First-principles data

According to r²SCAN with HSE06 band edges, Sr on Rb's site in RbHfF5 (Cmce) (remark: further charges may be stable) has a (1+/0) thermodynamic transition level above the valence band edge of 7.31 eV and a donor ionization energy (1+/0) of 1.81 eV.
At the DFT-HSE06 level, a nearest-neighbor Mg_Hf–Sc_Hf pair in monoclinic hafnium dioxide (P2₁/c) shows an acceptor ionization energy (0/1−) of 0.99 eV, a (0/1−) thermodynamic transition level below the conduction band edge of 4.70 eV, a (1−/3−) thermodynamic transition level above the valence band edge of 1.65 eV and a (1−/3−) thermodynamic transition level below the conduction band edge of 4.04 eV.
At the r²SCAN with HSE06 band edges level, an Y_Na center in cubic NaYRuH₆ (sodium yttrium ruthenium hydride) (F4̄3m) (at the chemical potential limit most favorable to the defect) (remark: further charges may be stable) shows a formation energy with the Fermi level at midgap of -1.91 eV.
According to DFT-r2SCAN, a (112̄0)-oriented surface of rhombohedral CaCN₂ (calcium carbodiimide) (R3̄m) (outermost layer CaCN₂, subsurface CaCN₂) has a calculated band gap at the surface of 3.41 eV.
At the DFT-r2SCAN level, a (112̄0)-oriented surface of rhombohedral Mg₃MoO₆ (magnesium molybdenum oxide) (R3) (outermost layer 2 O, subsurface O, from the bulk band edges) shows an electron affinity (EA) of 4.75 eV.
According to r²SCAN+rVV10, monoclinic Tl₃As₂Br₉ (Cm) has a V/N of 31.1 Å³ per atom.
According to DFT-HSE06, triclinic C₉H₇BrCuN₃O₂(111) (P1̄) (outermost layer CNH₂Br, subsurface CuC₄N₂H, from the bulk band edges) has an electron affinity (EA) of 3.12 eV.
At the DFT-r2SCAN level, a (110)-oriented surface of cubic CeN (cerium mononitride) (Fm3̄m) (outermost layer CeN, subsurface CeN) shows a surface energy γ of 1.55 J/m^2.
At the DFT-r2SCAN level, a random solid solution of Re₀.₅Hf₀.₅ (P6₃/mmc) (remark: The cell didn't keep the structure that is given, since the atoms of one kind of site moved 0.43 Å together, its atoms lie 0.41 Å (rms) from their sites and it was strained by 11%, so its values are those of a distorted form) shows a ΔHf of -0.10 eV/atom.
According to r²SCAN+rVV10, hexagonal antiperovskite Ba₃SbN(101̄1) (P6₃/mmc) (outermost layer a half-occupied layer of N, subsurface 2 Ba, from the bulk band edges) has a valence band maximum below the vacuum level of 2.42 eV.
At the DFT-r2SCAN level, wurtzite boron monoarsenide(101̄1) (outermost layer B, subsurface As, from the bulk band edges) shows an electron affinity (EA) of 3.41 eV.
At the r²SCAN+U level, monoclinic Ca₂CoTeO₆(001) (P2₁/c) (outermost layer a half-occupied layer of Ca₂O₂, subsurface 2 O) shows an on-site magnetic moment μ of the outermost Co atoms of 2.54 μB.